First-principles data

When the reaction CO* → C* + O* on Al-terminated D023-ZrAl3(110) is calculated with harmonic transition-state theory on rev-vdW-DF2 (remark: this method missed its lab check on barriers; no saddle was found on the path), the log10 of the forward rate constant in s⁻¹ (200 °C) is 8.4, the log10 of the forward rate constant in s⁻¹ (300 °C) is 9.1, the log10 of the forward rate constant in s⁻¹ (400 °C) is 9.6, the log10 of the backward rate constant in s⁻¹ (300 °C, per site at unit coverages) is -3.6 and the log10 of the reaction probability per collision from the gas (300 °C) is 0.0.